First-principles data

Sr7PbCu16O24 (#47)
functional: r²SCAN+U
maximum local moment m_max: 0.59 Bohr magnetons
magnetization: 0.00 T
energy of the lowest non-ferromagnetic order relative to the ferromagnetic state: -167 meV per magnetic atom

Cu8Ni4Fe3AlS16 (#81)
functional: DFT-r2SCAN
remark: the magnetic order is undecided
maximum local moment m_max: 3.33 Bohr magnetons
energy of the lowest non-ferromagnetic order relative to the ferromagnetic state: -3 meV per magnetic atom

Y2Co17 (#166)
functional: DFT-r2SCAN
maximum local moment m_max: 1.97 Bohr magnetons
magnetization: 1.41 T
absolute DOS spin polarization at E_F: 66 %
energy of the lowest non-ferromagnetic order relative to the ferromagnetic state: 98 meV per magnetic atom
expt.: saturation magnetisation = 1.26 T (Th2Zn17 type)

Co3Ga2Sb (P4/nmm)
functional: DFT-r2SCAN
maximum local moment m_max: 0.87 Bohr magnetons
magnetization: 0.00 T
absolute DOS spin polarization at E_F: 0.00 %
energy of the lowest non-ferromagnetic order relative to the ferromagnetic state: -17 meV per magnetic atom

LaCoGa (#12)
functional: DFT-r2SCAN
remark: the magnetic order is undecided
maximum local moment m_max: 0.20 Bohr magnetons
magnetization: 0.00 T
absolute DOS spin polarization at E_F: 0.00 %
energy of the lowest non-ferromagnetic order relative to the ferromagnetic state: -1 meV per magnetic atom

AgCu6O8 (#31)
functional: DFT-r2SCAN
remark: the magnetic order is undecided
maximum local moment m_max: 0.54 Bohr magnetons
magnetization: 0.00 T
absolute DOS spin polarization at E_F: 0.00 %

Ni5Pt3O12 (#148)
functional: DFT-r2SCAN
maximum local moment m_max: 1.59 Bohr magnetons
magnetization: 0.00 T
energy of the lowest non-ferromagnetic order relative to the ferromagnetic state: -9 meV per magnetic atom

silver(II) sulphate (AgSO4) (#15)
functional: DFT-r2SCAN
maximum local moment m_max: 0.47 Bohr magnetons
magnetization: 0.00 T
energy of the lowest non-ferromagnetic order relative to the ferromagnetic state: -10 meV per magnetic atom

Sr2Rh3 (#166)
functional: DFT-r2SCAN
maximum local moment m_max: 0.69 Bohr magnetons
magnetization: 0.00 T
absolute DOS spin polarization at E_F: 0.00 %
energy of the lowest non-ferromagnetic order relative to the ferromagnetic state: -8 meV per magnetic atom

GaCrO4 (#12)
functional: DFT-r2SCAN
maximum local moment m_max: 0.78 Bohr magnetons
magnetization: 0.00 T
energy of the lowest non-ferromagnetic order relative to the ferromagnetic state: -1 meV per magnetic atom

Cr4C3 (C2/m)
functional: DFT-r2SCAN
maximum local moment m_max: 1.77 Bohr magnetons
magnetization: 0.00 T
absolute DOS spin polarization at E_F: 0.00 %
energy of the lowest non-ferromagnetic order relative to the ferromagnetic state: -84 meV per magnetic atom

NaBaMnAlS4 (#82)
functional: DFT-HSE06
maximum local moment m_max: 4.32 Bohr magnetons
magnetization: 0.00 T
energy of the lowest non-ferromagnetic order relative to the ferromagnetic state: -7 meV per magnetic atom